Computed values

With HISS, we obtain for a water interstitial (H2O or 2 OH) in amorphous In-Ga-Zn oxide of atomic ratio In:Ga:Zn = 1:2:1 (at a site beside a void where it rests at charge 0 as two hydroxyls, with O bonded to Ga at 1.94 Å, Zn at 2.23 Å, In at 2.29 Å, and O bonded to Ga at 2.10 Å, Ga at 2.13 Å, Zn at 2.44 Å) (remark: a learned potential made the glass; not checked against measurements, and a related check on crystals missed; one site in one model) a ΔE(molecule → 2 OH) of 0.08 eV. Calculations on a water interstitial (H2O or 2 OH) in amorphous In-Ga-Zn oxide of atomic ratio In:Ga:Zn = 2:1:2 (at a site beside a void where it rests at charge 0 as two hydroxyls, with O bonded to In at 2.11 Å, In at 2.22 Å, and O bonded to Ga at 1.85 Å, In at 2.16 Å) with HSE06 (remark: a learned potential made the glass; not checked against measurements, and a related check on crystals missed; one site in one model) yield a ΔE(molecule → 2 OH) of -0.33 eV. Calculations on one added water molecule (whole or as two hydroxyls) in amorphous In-Ga-Zn oxide (In:Ga:Zn = 1:1:4) (mean over sites beside voids) with DD-PBE0 (remark: a learned potential made the glass; not checked against measurements, and a related check on crystals missed) yield a ΔE(molecule → 2 OH) of -0.70 eV. Calculations on one added water molecule (whole or as two hydroxyls) in amorphous InGaZnO4 (at a site beside a void where it rests at charge 0 as two hydroxyls, with O bonded to Zn at 2.09 Å, In at 2.16 Å, In at 2.56 Å, and O bonded to In at 2.16 Å, In at 2.18 Å) with r2SCAN (remark: a learned potential made the glass; not checked against measurements, and a related check on crystals missed; one site in one model) yield a ΔE(molecule → 2 OH) of -0.25 eV. Calculations on a single water molecule introduced into a-In2O3 (remaining whole or reacting to form two -OH groups) (at a site beside a void where it rests at charge 0 as two hydroxyls, with O bonded to In at 2.18 Å, In at 2.22 Å, In at 2.27 Å, and O bonded to In at 2.19 Å, In at 2.20 Å, In at 2.35 Å) with DD-PBE0 (remark: a learned potential made the glass; not checked against measurements, and a related check on crystals missed; one site in one model) yield a ΔE(molecule → 2 OH) of -0.11 eV. Calculations on one added water molecule (whole or as two hydroxyls) in amorphous In-Ga-Zn oxide (In:Ga:Zn = 4:1:1) (at a site beside a void where it rests at charge 0 as two hydroxyls, with O bonded to In at 2.17 Å, In at 2.22 Å, In at 2.26 Å, and O bonded to In at 2.24 Å, In at 2.24 Å) with DD-PBE0 (remark: a learned potential made the glass; not checked against measurements, and a related check on crystals missed; one site in one model; includes a lasting rearrangement of the glass) yield a ΔE(molecule → 2 OH) of -0.24 eV. Calculations on a single water molecule introduced into a-Ga2O3 (remaining whole or reacting to form two -OH groups) (at a site beside a void where it rests at charge 0 as two hydroxyls, with O bonded to Ga at 1.93 Å, Ga at 2.07 Å, Ga at 2.23 Å, and O bonded to Ga at 1.98 Å, Ga at 2.05 Å) with DD-PBE0 (remark: a learned potential made the glass; not checked against measurements, and a related check on crystals missed; one site in one model) yield a ΔE(molecule → 2 OH) of -0.28 eV. Calculations on one added water molecule (whole or as two hydroxyls) in amorphous In-Ga oxide (In:Ga = 2:1) (at a site beside a void where it rests at charge 0 as two hydroxyls, with O bonded to In at 2.16 Å, In at 2.20 Å, In at 2.46 Å, and O bonded to Ga at 2.07 Å, Ga at 2.09 Å, In at 2.38 Å) with HSE06 (remark: a learned potential made the glass; not checked against measurements, and a related check on crystals missed; one site in one model) yield a ΔE(molecule → 2 OH) of -0.80 eV. Calculations on one added water molecule (whole or as two hydroxyls) in amorphous Ga-Zn oxide (Ga:Zn = 1:5) (at a site beside a void where it rests at charge 0 as two hydroxyls, with O bonded to Zn at 1.95 Å, Zn at 1.96 Å, and O bonded to Zn at 2.02 Å, Ga at 2.05 Å, Zn at 2.06 Å) with HSE06 (relaxed in HSE06) (remark: a learned potential made the glass; not checked against measurements, and a related check on crystals missed; one site in one model) yield a ΔE(molecule → 2 OH) of -1.16 eV. With HSE06, we obtain for a water interstitial (H2O or 2 OH) in amorphous In-Ga-Zn oxide of atomic ratio In:Ga:Zn = 2:1:1 (at a site beside a void where it rests at charge 0 as two hydroxyls, with O bonded to Zn at 2.06 Å, In at 2.11 Å, and O bonded to Ga at 1.85 Å, Zn at 2.04 Å) (remark: a learned potential made the glass; not checked against measurements, and a related check on crystals missed; one site in one model) a ΔE(molecule → 2 OH) of -0.41 eV. With HISS, we obtain for one added water molecule (whole or as two hydroxyls) in amorphous In-Ga-Zn oxide (In:Ga:Zn = 5:1:3) (at a site beside a void where it rests at charge 0 as two hydroxyls, with O bonded to Zn at 2.03 Å, In at 2.22 Å, In at 2.31 Å, and O bonded to In at 2.13 Å, In at 2.16 Å, In at 2.43 Å) (remark: a learned potential made the glass; not checked against measurements, and a related check on crystals missed; one site in one model) a ΔE(molecule → 2 OH) of -1.77 eV. Calculations on one added water molecule (whole or as two hydroxyls) in amorphous In-Ga oxide (In:Ga = 1:5) (at a site beside a void where it rests at charge 0 as two hydroxyls, with O bonded to Ga at 1.92 Å, Ga at 2.02 Å, and O bonded to In at 2.18 Å, In at 2.21 Å) with HSE06 (relaxed in HSE06) (remark: a learned potential made the glass; not checked against measurements, and a related check on crystals missed; one site in one model) yield a ΔE(molecule → 2 OH) of -0.87 eV. With HISS, we obtain for one added water molecule (whole or as two hydroxyls) in amorphous In-Zn oxide (In:Zn = 1:5) (at a site beside a void where it rests at charge 0 as two hydroxyls, with O bonded to Zn at 1.94 Å, Zn at 2.08 Å, Zn at 2.12 Å, and O bonded to Zn at 1.95 Å, Zn at 1.99 Å, Zn at 2.44 Å) (remark: a learned potential made the glass; not checked against measurements, and a related check on crystals missed; one site in one model; includes a lasting rearrangement of the glass) a ΔE(molecule → 2 OH) of -1.14 eV. With HSE06, we obtain for a water interstitial (H2O or 2 OH) in amorphous In-Ga-Zn oxide of atomic ratio In:Ga:Zn = 4:2:3 (mean over sites beside voids) (remark: a learned potential made the glass; not checked against measurements, and a related check on crystals missed) a ΔE(molecule → 2 OH) of -0.58 eV. With HISS, we obtain for a water interstitial (H2O or 2 OH) in amorphous In-Ga-Zn oxide of atomic ratio In:Ga:Zn = 2:3:1 (at a site beside a void where it rests at charge 0 as two hydroxyls, with O bonded to Ga at 2.08 Å, In at 2.20 Å, In at 2.36 Å, and O bonded to In at 2.11 Å, In at 2.22 Å) (remark: a learned potential made the glass; not checked against measurements, and a related check on crystals missed; one site in one model) a ΔE(molecule → 2 OH) of -0.48 eV. With HISS, we obtain for one added water molecule (whole or as two hydroxyls) in amorphous In-Ga oxide (In:Ga = 3:1) (at a site beside a void where it rests at charge 0 as two hydroxyls, with O bonded to Ga at 1.97 Å, In at 2.23 Å, In at 2.63 Å, and O bonded to Ga at 1.91 Å, In at 2.28 Å) (remark: a learned potential made the glass; not checked against measurements, and a related check on crystals missed; one site in one model) a ΔE(molecule → 2 OH) of -1.03 eV.